* rhombohedral As2B4PSb (11-20) surface in R3m, 6.8-Å-thick slab: HISS+SOC electron affinity (EA) 4.42 eV
* tetragonal HfNiRhZn in I-4m2, zirconium atom occupying a hafnium lattice site (ZrHf), substituted fraction x = 1/8: r2SCAN lattice constant a 4.062 Å, c 7.002 Å, mean dopant–neighbour distance over the 12 closest atoms 2.755 Å, change in cell volume per atom 0.219 %
* monoclinic Mo4SSe4Te3 in Cm: GW (G₀W₀@r²SCAN) calculated max. energy gap near EF 0.904 eV, calculated energy gap between occupied and unoccupied states 0.904 eV
* YSc7N8 in Pmmm: vdW-DF3-opt2 calculated energy gap between occupied and unoccupied states 0.000 eV
* monoclinic Co4Ga3Hf2 (010) surface in C2/m, 8.6-Å-thick slab: r2SCAN net magnetization 0.28 μB/atom
* tetragonal Al2LaY (110) surface in P4/mmm, 5.2-Å-thick slab: r2SCAN DOS near EF (about ±0.2 eV) 0.740 states/eV per atom
* monoclinic Nb5TaTiV5 in P2/m: optPBE-vdW formation energy from the elements 0.08 eV/atom
* orthorhombic Mg2O3Sr in Immm: HISS+SOC calculated band-gap energy 5.97 eV